DFT results

r²SCAN predicts that CeCo₄B [P6/mmm] has a mean Bader basin volume (Ce) of 17.8 Å³, a mean Bader basin volume (Co) of 12.1 Å³ and a mean Bader basin volume (B) of 7.9 Å³.
r²SCAN shifted to the HSE06 gap+SOC predicts that Ba₂AuBi [Fm-3m] has a direct absorption at 589 nm of 54 per μm and an efficiency of an ideal solar cell 0.5 μm thick by direct absorption of 13.8 %.
r²SCAN gives Na₃U₂VSe₆ [C2/m] a nearest neighbours (V–Se) of 2.75 Å, a nearest neighbours (U–Se) of 2.87 Å and a nearest neighbours (Na–Se) of 2.97 Å.
r²SCAN gives TiAgAl [Cmcm] a mean interband ε2 from 800 to 2500 nm of 34.
r²SCAN predicts that YPtIn [P-62m] has a resistivity times mean free path along worst axis of 22.6 ×10⁻¹⁶ Ω m².
r²SCAN+rVV10 predicts that BaCuSe₂ [P4/nmm] has a wavelength (dip in reflectance) of 520 nm and a reflectance (dip in reflectance) of 12 %.
r²SCAN predicts that RbIr(PO₄)₂ [R-3] has a field gradient Vzz (Rb) of 5.27 ×10²¹ V/m², a field gradient's asymmetry (Rb) of 0.01, a quadrupole coupling size (Rb) of 17.0 MHz, a highest NQR line (Rb) of 8.51 MHz, a field gradient Vzz (P) of -5.44 ×10²¹ V/m² and a field gradient's asymmetry (P) of 0.00.
r²SCAN+U gives Ca₃CuNi₂(PO₄)₄ [C2/c] a quadrupole coupling size (Ni) of 28.0 MHz and a highest NQR line (Ni) of 14.2 MHz.